| Compound | Case | Theory | Remark | ¹¹⁵In quadrupolar coupling constant C_Q [MHz] |
|---|---|---|---|---|
| amorphous In-Zn mixed oxide with a molar In-to-Zn ratio of 5:1 | In atom (bonded to 5 O; 3.89 Å from the defect) at an O vacancy (charge 0; the missing O was bonded to 3 In and 1 Zn; nearest metals In at 2.1 Å, Zn at 2.1 Å, In at 2.1 Å, In at 2.4 Å and In at 3.8 Å) | HSE06 on r²SCAN geometries | such values missed their lab check, which had only other elements; a learned potential made the glass; it may ionize in a larger cell | 157 |
| amorphous In-Ga mixed oxide with a molar In-to-Ga ratio of 2:1 | In atom (bonded to 5 O; to 6 O without the defect; 3.99 Å from the defect) at an O vacancy (charge +2; the missing O was bonded to 2 In and 2 Ga; nearest metals In at 2.1 Å, Ga at 2.2 Å, In at 2.2 Å, Ga at 2.5 Å and Ga at 3.7 Å) | LAK on r²SCAN geometries | such values missed their lab check, which had only other elements; a learned potential made the glass | 352 |